According to LAK, NbSnSe2S2 (space group P2/m) (remark: doubtful: it includes the strain energy of another functional's geometry) has an enthalpy of mixing ΔH_mix from the P2/m end members NbSnS4 and NbSnSe4 of -2.994 meV/atom.